Calculated properties

Formula  Symmetry  Case  Theory  Remark  Result
Hf2S6Zr  P-3m1, #164  Va_Hf^0, supercell size: 36 atoms  PBE+D3(BJ)  doubtful: the moment doesn't fit the electron count, so bands are partly filled on this k-mesh  net spin magnetization integrated over the cell 1.75 μ_B; highest spin moment of any atom 0.174 μ_B
Mg2O3Zn  P-3m1, #164  Va_Mg^0, supercell size: 24 atoms  DFT (PBE)  -  mean radial displacement of the defect's first coordination shell (positive outward) 0.134 Å; largest host-atom relaxation distance 0.159 Å
Cd4GeSiO8  P3m1  F substituting for O (site 3 of 4), 12.5% F  DFT (PBEsol)  -  lattice parameter a 6.417 Å; c lattice constant 5.526 Å; avg. dopant–NN distance 1.663 Å; change in average atomic volume 4.556 %
Al4CuTi  I-4m2, #119  Va_Cu^0, supercell size: 24 atoms  DFT (PBE)  -  mean radial displacement of the defect's first coordination shell (positive outward) -0.015 Å; largest host-atom relaxation distance 0.083 Å
As2Cl2VZr  Pm, #6  2D slab, 2 layers thick  PBE+D3(BJ)  -  calculated bandgap energy 0.00 eV
Zr3Al  Pm-3m  (111) surface, 7.6 Å film  WC  -  DOS within ~0.2 eV of EF 1.796 states/eV per atom
AlAsIn2P2 (11-20)  P3m1, #156  t_film = 8.3 Å  PET-OMat-S (machine-learned potential)  -  surface energy 0.61 J/m^2
BiSbTe3  P2/m, #10  -  PET-MAD-S 1.6+D3(BJ) (machine-learned potential)  -  average volume per atom 34.0 Å³/atom
Ba2LaNbO6  C2/m  -  DFT (r2SCAN)  -  lattice parameter a 10.53 Å; cell parameter along the b axis 6.092 Å; c lattice constant 6.171 Å
Sn3PbF8  Pm-3m  -  PET-MAD-S 1.6 (machine-learned potential)  -  ΔHf -2.38 eV/atom
Al4AsPSb2  P-42m, #111  -  DFT (PBE)  -  excess enthalpy over a mechanical mixture of P-4m2 Al2AsSb and P-4m2 Al2PSb 1.135 meV/atom
AlIn3O6  Cm, #8  -  LAK  doubtful: it includes the strain energy of another functional's geometry  ΔHf -2.19 eV/atom